One He atom in amorphous Hf2Si2O5N2 (at one cell's lowest site, centred 2.6 Å from the nearest atom of the undisturbed glass, closest contact He to O 2.64 Å) was studied in r2SCAN+rVV10 (remark: not checked against measurements; a learned potential made the glass), where its dissolution energy (referenced to the free gas, negative if favorable) equals 0.02 eV and its ZPE correction to the solution energy equals 0.03 eV.
Cdᵢ in NbSi₂ (niobium disilicide) (P6₂22) was studied in optB86b-vdW on r2SCAN geometries (remark: not checked against measurements; it pushes an atom of Si off its site), where its Cd defect formation energy (reference: elemental bulk Cd) equals 5.15 eV.
One He atom in a-TiSi₂O₆ (at one cell's lowest site, centred 3.2 Å from the nearest atom of the undisturbed glass, closest contact He to O 3.20 Å) was studied in r2SCAN+rVV10 (remark: not checked against measurements; a learned potential made the glass), where its dissolution energy (referenced to the free gas, negative if favorable) equals -0.05 eV and its ZPE correction to the solution energy equals 0.01 eV.
Within RPBE on r2SCAN geometries, Os(Hf) in HfB₂ (hafnium diboride) (P6/mmm) (remark: not checked against measurements; may not be converged with the cell's size) is found to have a defect formation energy of dissolved Os, chemical potentials fixed by bulk Os and bulk Hf of 5.08 eV.